At the r2SCAN (VASP, unrelaxed, k points: 4) level, silicon contacted by amorphous Ti0.50Si0.50 (sample 14) with B in place of Si at site 4 of plane 3 (4 neighboring Si atoms) shows a segregation energy E_seg from the bulk of -0.58 eV and a change in n-type Schottky barrier height of 0.320 eV.

At the HSE06 + spin-orbit coupling level, P for Si in plane 2 (site 2, with 1 Ti and 4 Si as neighbours) at a contact of amorphous Ti0.50Si0.50 on Si, sample 7 shows a segregation energy E_seg from the bulk of -0.81 eV and a change in n-type Schottky barrier height of -0.160 eV.

According to HSE06 + spin-orbit coupling, arsenic replacing silicon at site 2, surrounded by 1 Ti, 2 Ge and 2 Si, in an amorphous Ti0.50(Si,Ge)0.50 film contacting Si0.5Ge0.5 (sample 15) has a segregation energy E_seg from the bulk of -0.9 eV and a change in n-type Schottky barrier height of -0.160 eV.